MgCl<sub>2</sub>(0001)/Zn<sub>2</sub>SnO<sub>4</sub>(011) [spinel (111)] heterostructure, lattice match 2 by r2SCAN+rVV10 with HSE06 band edges → hole barrier from MgCl<sub>2</sub> into Zn<sub>2</sub>SnO<sub>4</sub> -1.03 eV, electron barrier from Zn<sub>2</sub>SnO<sub>4</sub> into MgCl<sub>2</sub> 3.15 eV
MgBr<sub>2</sub>(0001)/CsS(101) heterostructure, lattice match 2 by r2SCAN+rVV10 with HSE06 band edges → hole barrier from MgBr<sub>2</sub> into CsS -4.36 eV, electron barrier from CsS into MgBr<sub>2</sub> -1.60 eV
Lu<sub>2</sub>Si<sub>2</sub>O<sub>7</sub>(110)/RbYS<sub>2</sub>(11-20) heterostructure by r2SCAN+rVV10 with HSE06 band edges → hole barrier from Lu<sub>2</sub>Si<sub>2</sub>O<sub>7</sub> into RbYS<sub>2</sub> -2.15 eV, electron barrier from RbYS<sub>2</sub> into Lu<sub>2</sub>Si<sub>2</sub>O<sub>7</sub> 1.35 eV
Cs<sub>2</sub>PbCl<sub>6</sub>(110)/Bi<sub>2</sub>Sn<sub>2</sub>O<sub>7</sub>(110) heterostructure by r2SCAN+rVV10 with HSE06 band edges → hole barrier from Cs<sub>2</sub>PbCl<sub>6</sub> into Bi<sub>2</sub>Sn<sub>2</sub>O<sub>7</sub> -1.33 eV, electron barrier from Bi<sub>2</sub>Sn<sub>2</sub>O<sub>7</sub> into Cs<sub>2</sub>PbCl<sub>6</sub> -2.42 eV
SrO(100)/ZnTiO<sub>3</sub>(10-14) heterostructure, lattice match 2 by r2SCAN+rVV10 with HSE06 band edges → hole barrier from SrO into ZnTiO<sub>3</sub> 2.14 eV, electron barrier from ZnTiO<sub>3</sub> into SrO 2.15 eV
ZnGeAs<sub>2</sub>(110)/Cu<sub>2</sub>GeSe<sub>3</sub>(010) heterostructure by r2SCAN+rVV10 with HSE06 band edges → hole barrier from ZnGeAs<sub>2</sub> into Cu<sub>2</sub>GeSe<sub>3</sub> -0.0918 eV, electron barrier from Cu<sub>2</sub>GeSe<sub>3</sub> into ZnGeAs<sub>2</sub> 0.446 eV
I41/amd YPO4(100) on P3121 BaZnO2(10-10) by r2SCAN+rVV10 with HSE06 band edges → hole barrier from YPO<sub>4</sub> into BaZnO<sub>2</sub> -0.813 eV, electron barrier from BaZnO<sub>2</sub> into YPO<sub>4</sub> 3.08 eV
NaF(100)/LaVO<sub>4</sub>(010) heterostructure by r2SCAN+rVV10 with HSE06 band edges → hole barrier from NaF into LaVO<sub>4</sub> -1.23 eV, electron barrier from LaVO<sub>4</sub> into NaF 2.48 eV